DFT results

| Formula | Symmetry | System | Theory | Remark | Result | observed |
|---|---|---|---|---|---|---|
| Ba2PbTi3O9 | P4/mmm | - | MACE-MPA-0+D3(BJ) (machine-learned potential) | - | softest optical mode frequency at q = 0 (negative if unstable) -177.9 cm^-1 | - |
| MoIrSi | F-43m | - | PET-OMat-S (machine-learned potential) | - | softest optical mode frequency at q = 0 (negative if unstable) 235.9 cm^-1 | - |
| CuAlS2 | P63/mmc | - | DFT (PBEsol) | - | softest optical mode frequency at q = 0 (negative if unstable) 22.26 cm^-1; mean high-frequency relative permittivity 7.086; polarization-averaged long-wavelength refractive index 2.662 | CuAlS2 (chalcopyrite, I-42d): refractive index = 2.4 |
| CuScTe2 | R-3m | - | DFT (PBE) | - | softest optical mode frequency at q = 0 (negative if unstable) -25.69 cm^-1 | - |
| SnZrSi2O8 | I-4m2 | - | SevenNet-l3i5 (machine-learned potential) | - | softest optical mode frequency at q = 0 (negative if unstable) 137.5 cm^-1 | - |
| O6Pt3Te | R3 | - | PET-OMat-S (machine-learned potential) | - | softest optical mode frequency at q = 0 (negative if unstable) -42.50 cm^-1 | - |
| GaSb | - | (110) in-plane biaxial strain of +2.4% | PBE+D4 | doubtful: the pseudopotential, basis or grid may have caused an error | softest optical mode frequency at q = 0 (negative if unstable) 214.8 cm^-1 | - |
| ordered W0.375Mo0.625 | Cmm2 | - | EAM (force field) | - | softest optical mode frequency at q = 0 (negative if unstable) 49.56 cm^-1 | - |